First-principles data

compound & system & method & remark & thermochemical threshold at 0 K [eV] \\
\hline
the gas-phase dissociative ionization e⁻ + Ru(acac)2(CO) → Ru(acac)(CO)⁺ + acac + 2 e⁻ & acac: acetylacetonato & PBE0-D3(BJ)//ωB97X-D3(BJ) & not checked against measurements & 10.85 \\
the gas-phase dissociative electron attachment e⁻ + Si2H5 → SiH3SiH⁻ + H & - & ωB97M-V//ωB97X-D3(BJ) & not checked against measurements & 1.38 \\
gas-phase dissociative ionization e⁻ + MeCHO → CH3CO + H⁺ + 2 e⁻ & parent molecule: acetaldehyde & B2GP-PLYP-D3(BJ)//ωB97X-D3(BJ) & this method's mean absolute error is over its lab check's limit & 17.25 \\
gas-phase dissociative ionization e⁻ + Htriaz → CH3CHNNNHCH(CH3)2⁺ + CH3 + 2 e⁻ & parent molecule: 1,3-diisopropyltriazene & PBE0-D3(BJ)//ωB97X-D3(BJ) & - & 9.10 \\
gas-phase dissociative electron attachment e⁻ + Rh(MeCp)(C4H6) → Rh(MeCp)⁻ + 1,3-C4H6 & ligand: butadiene & B2GP-PLYP-D3(BJ)//ωB97X-D3(BJ) & not checked against measurements & 3.22 \\
gas-phase dissociative electron attachment e⁻ + Mo(PhEt)2 → Mo(PhEt)⁻ + PhEt & PhEt: ethylbenzene & r²SCAN-D4//ωB97X-D3(BJ) & not checked against measurements & 3.05 \\
gas-phase ion-pair formation e⁻ + CH2=CMeCOOMe → CH3OCO⁻ + CH3CCH2⁺ + e⁻ & parent molecule: methyl methacrylate & CCSD(T)//ωB97X-D3(BJ) & not checked against measurements & 10.60 \\
the gas-phase dissociative ionization e⁻ + SiPh → Si + Ph⁺ + 2 e⁻ & - & r²SCAN-D4//ωB97X-D3(BJ) & not checked against measurements & 11.62 \\
gas-phase dissociative electron attachment e⁻ + ZrCl(OMe)3 → ZrCl(OMe)2 + OCH3⁻ & - & ωB97M-V//ωB97X-D3(BJ) & not checked against measurements & 3.38 \\
neutral loss of CF$_3$ on electron ionization of gas-phase C$_6$F$_{12}$O (giving rearranged CF$_3$CFC(O)CF$_2$CF$_3$⁺ + 2e⁻) & parent molecule: perfluoro(2-methyl-3-pentanone) & B2GP-PLYP-D3(BJ)//ωB97X-D3(BJ) & this method's mean absolute error is over its lab check's limit & 13.01 \\
the gas-phase dissociative electron attachment e⁻ + RhCl2Br → RhClBr + Cl⁻ & - & B2GP-PLYP-D3(BJ)//ωB97X-D3(BJ) & not checked against measurements; a ground state's spin is unsure & -1.13 \\
the gas-phase dissociative electron attachment e⁻ + TaCl4(StBu) → TaCl3(StBu) + Cl⁻ & - & B2GP-PLYP-D3(BJ)//ωB97X-D3(BJ) & not checked against measurements & 0.09 \\
gas-phase dissociative electron attachment e⁻ + InMe2(OSiMe3) → InMe(OSiMe3)⁻ + CH3 & - & B2GP-PLYP-D3(BJ)//ωB97X-D3(BJ) & not checked against measurements & 0.64 \\
reaction CoCl$_2$Br(g) + e⁻ → CoClBr⁺(g) + Cl(g) + 2e⁻ & - & B2GP-PLYP-D3(BJ)//ωB97X-D3(BJ) & not checked against measurements & 12.43 \\
gas-phase dissociative ionization e⁻ + ZnEt(OMe) → ZnEt + OCH3⁺ (rearranged) + 2 e⁻ & - & ωB97M-V//ωB97X-D3(BJ) & not checked against measurements & 10.79 \\
dissociative electron attachment to gas-phase GeF$_3$Cl yielding GeF$_3$⁻ + Cl & - & CCSD(T)//ωB97X-D3(BJ) & not checked against measurements & 0.31 \\
the gas-phase dissociative electron attachment e⁻ + C2H3F → CHF + CH2⁻ & parent molecule: fluoroethylene & r²SCAN-D4//ωB97X-D3(BJ) & not checked against measurements & 6.24 \\
gas-phase ion-pair formation e⁻ + InH2(hmds) → InH2⁺ + hmds⁻ + e⁻ & hmds: bis(trimethylsilyl)amido & ωB97M-V//ωB97X-D3(BJ) & not checked against measurements & 7.58 \\
dissociative ionization of gaseous TaFCl$_3$ into TaCl$_3$ + F⁺ + 2 e⁻ by electron impact & - & CCSD(T)//ωB97X-D3(BJ) & not checked against measurements; a ground state's spin is unsure & 23.12 \\
gas-phase dissociative ionization e⁻ + MoCpBr2 → MoBr2⁺ + Cp + 2 e⁻ & - & B2GP-PLYP-D3(BJ)//ωB97X-D3(BJ) & not checked against measurements & 12.34 \\
the gas-phase dissociative ionization e⁻ + MoCp(CO)(NO) → MoCp(NO)⁺ + CO + 2 e⁻ & - & PBE0-D3(BJ)//ωB97X-D3(BJ) & not checked against measurements; the double hybrid and the other functionals disagree & 8.58 \\
the gas-phase dissociative ionization e⁻ + Zn(OMe)2 → Zn(OMe)⁺ + OCH3 + 2 e⁻ & - & r²SCAN-D4//ωB97X-D3(BJ) & not checked against measurements & 11.80 \\
reaction RhI(CO)$_3$(g) + e⁻ → RhI(CO)$_2$⁺(g) + CO(g) + 2e⁻ & - & ωB97M-V//ωB97X-D3(BJ) & not checked against measurements & 10.13 \\
reaction BH(AsH$_3$)(g) + e⁻ → B(AsH$_3$)⁺(g) + H(g) + 2e⁻ & - & CCSD(T)//ωB97X-D3(BJ) & not checked against measurements; a ground state's spin is unsure; a species has a lower, rearranged form; the neutral has a lower form & 10.15 \\
gas-phase ion-pair formation e⁻ + AsH2(NMe2) → AsH(NMe2)⁺ + H⁻ + e⁻ & - & PBE0-D3(BJ)//ωB97X-D3(BJ) & not checked against measurements & 8.98 \\
the gas-phase dissociative ionization e⁻ + CF3CH2CHF2 → CF3CH2⁺ (rearranged) + CHF2 + 2 e⁻ & parent molecule: 1,1,1,3,3-pentafluoropropane & B2GP-PLYP-D3(BJ)//ωB97X-D3(BJ) & this method's mean absolute error is over its lab check's limit & 12.92 \\
gas-phase dissociative electron attachment e⁻ + SnHMe2 → SnMe2⁻ + H & - & B2GP-PLYP-D3(BJ)//ωB97X-D3(BJ) & not checked against measurements & 1.13 \\
gas-phase dipolar dissociation e⁻ + OF → O⁺ + F⁻ + e⁻ & - & ωB97M-V//ωB97X-D3(BJ) & not checked against measurements; unsure, as CCSD(T) disagrees & 12.74 \\
electron-attachment-induced cleavage of vapor-phase MoCl$_2$ into neutral MoCl and the atomic chlorine anion & - & CCSD(T)//ωB97X-D3(BJ) & not checked against measurements & 0.39 \\
electron-attachment-induced cleavage of vapor-phase YBr$_2$(NH$_2$) into neutral YBr(NH$_2$) and the atomic bromine anion & - & r²SCAN-D4//ωB97X-D3(BJ) & not checked against measurements & 1.48 \\
gas-phase dissociative electron attachment e⁻ + Ti(NH2)3(NMe2) → Ti(NH2)2(NMe2) + NH2⁻ & - & r²SCAN-D4//ωB97X-D3(BJ) & not checked against measurements & 3.15 \\
the gas-phase dissociative ionization e⁻ + WF3Cl2 → WF3Cl⁺ + Cl + 2 e⁻ & - & B2GP-PLYP-D3(BJ)//ωB97X-D3(BJ) & not checked against measurements & 11.92 \\